Calculated properties

According to BEEF-vdW, MgSiPBi (I212121) has an average volume per atom of 26.8 Å3/atom.
According to HSE06, MgSc2SeSTe2 (P1) has a calculated minimum direct band gap of 2.429 eV.
At the PBEsol level, W2V3 (Fmmm) (constrained to the Ta2V3 lattice) shows an electronic density of states near the Fermi level (within about 0.2 eV) of 1.083 states/eV per atom.
At the PET-OMat-S (machine-learned potential) level, CeCoGe3 (I4mm) (+0.5% uniaxial strain along [100]) shows a min. optical phonon freq. at Γ (imag. as negative) of 95.22 cm^-1.
According to HSE06, WMoO4 (Cmmm) has a calculated energy gap of 0.00 eV.
According to HSE06, Mn4Zn3GaGe4 (Amm2) has an electronic density of states near the Fermi level (within about 0.4 eV) of 0.229 states/eV per atom, an electron spin polarization in an energy window around EF of 19.82 % and a maximum site-projected spin moment of 4.153 μB.
According to vdW-DF3-opt1, Li2TlI3 (P-4m2) (at a pressure of 3 GPa) has an average volume per atom of 29.3 Å3/atom.
According to PBEsol, GaAlB2N4 (R3m) has a polycrystalline shear wave velocity of 5.596 km s⁻¹ and a Debye temperature derived from elastic moduli of 913.4 K.
At the r²SCAN level, Co2NiSi3P6 (C2) (at a pressure of 4 GPa) shows a cell parameter a of 11.74 angstrom, a cell length b of 4.903 angstrom, a unit-cell edge length c of 7.246 angstrom, a density of 3.852 g/cm³, a nearest-neighbor distance averaged over all atoms of 2.160 angstrom and a smallest first-neighbour distance of phosphorus of 2.129 angstrom.
According to r²SCAN+rVV10, Sc2CH2 (P-3m1) (+0.5% (0001) biaxial strain) has an average volume per atom of 10.8 Å3/atom.
At the optB86b-vdW level, CuAuAg4 (C2/m) shows an electronic density of states near the Fermi level (within about 0.2 eV) of 0.274 states/eV per atom.
At the vdW-DF2 level, W4Mo (P-1) shows an average volume per atom of 17.0 Å3/atom.